Simulation summary

gold sesquioxide (Au$_{2}$O$_{3}$) (Fdd2), (010) face, 6.4 Å thick by PBEsol → specific surface energy 1.3 J/m2